Compound  Space group  measured  Theory  Result
LaF3  Pm-3m  LaF3 (P-3c1): formation enthalpy = -405 kcal/mol (298 K)  DFT (PBE)  energy of formation -4.07 eV per atom
Ca2NI  P63/mmc  -  hybrid DFT (HSE06)  calculated least direct gap 3.52 eV